{"formula": "C11H13NO2", "sg": "C2", "xc": "r2SCAN+rVV10", "VB1–VB2 splitting [eV]": 0.14}
{"formula": "C8H9FN6O", "sg": "P-1", "xc": "r2SCAN+rVV10", "VB1–VB2 splitting [eV]": 0.16}
{"formula": "Ba4 Hf1 O12 Ti3", "sg": "I4mm", "xc": "DFT (r2SCAN)", "VB1–VB2 splitting [eV]": 0.08}
{"formula": "Ag3 F6 Rh1", "sg": "Fmmm", "xc": "DFT (r2SCAN)", "VB1–VB2 splitting [eV]": 0.10}
{"formula": "F9 K3 Sn1 Zn2", "sg": "P-3m1", "xc": "DFT (r2SCAN)", "VB1–VB2 splitting [eV]": 2.22}
{"formula": "Cd1 Rb2 Si1 Te4", "sg": "I-42m", "xc": "r2SCAN+rVV10", "VB1–VB2 splitting [eV]": 0.00}
{"formula": "LiTlHfCl6", "sg": "P-31c", "xc": "r2SCAN+rVV10", "VB1–VB2 splitting [eV]": 0.58}
{"formula": "SiH2Se", "sg": "Pnna", "xc": "r2SCAN+rVV10", "VB1–VB2 splitting [eV]": 0.10}
{"formula": "Cu1 Lu1 Sr1 Te3", "sg": "Cmcm", "xc": "r2SCAN+rVV10", "VB1–VB2 splitting [eV]": 0.01}
{"formula": "Na2HgF4", "sg": "I41/amd", "xc": "DFT (r2SCAN)", "VB1–VB2 splitting [eV]": 0.00}
{"formula": "Na2Bi(AsO4)(CO3)", "sg": "P21/m", "xc": "DFT (r2SCAN)", "VB1–VB2 splitting [eV]": 0.00}
{"formula": "C2H10N2O6P2Zn2", "sg": "P21/c", "xc": "r2SCAN+rVV10", "VB1–VB2 splitting [eV]": 0.00}
{"formula": "Au4 Sn4 Zr3", "sg": "I-42m", "xc": "DFT (r2SCAN)", "VB1–VB2 splitting [eV]": 0.40}
{"formula": "Hf2 O13 Pb4 Sb2", "sg": "Imm2", "xc": "DFT (r2SCAN)", "VB1–VB2 splitting [eV]": 0.09}
{"formula": "Ba1 Ga2 O7 Sb2", "sg": "R32", "xc": "DFT (r2SCAN)", "VB1–VB2 splitting [eV]": 0.47}
{"formula": "Ba3 S2 Se1", "sg": "C2/c", "xc": "r2SCAN+rVV10", "VB1–VB2 splitting [eV]": 0.00}